DFT results

[r²SCAN] Co₃NiCu₃ (R3m), (11-20) surface plane, 4.9 Å slab: D(E) averaged from about 0.2 eV below to about 0.2 eV above EF = 0.642 states/eV per atom, maximum spin magnetic moment on a single atom = 2.123 Bohr magnetons
[DFT-LDA] CeRuAsO (P4/nmm): D(E) averaged from about 0.2 eV below to about 0.2 eV above EF = 1.533 states/eV per atom, spin polarization near the Fermi level = 63.34 %, maximum spin magnetic moment on a single atom = 0.543 Bohr magnetons
[GGA-PBEsol] La₃Ni (Pnma), (100) surface plane, 3.5 Å slab: D(E) averaged from about 0.2 eV below to about 0.2 eV above EF = 2.127 states/eV per atom
[EV93] TaRh₂ (I4₁/amd), (001) surface plane, 17.9 Å slab: D(E) averaged from about 0.2 eV below to about 0.2 eV above EF = 0.550 states/eV per atom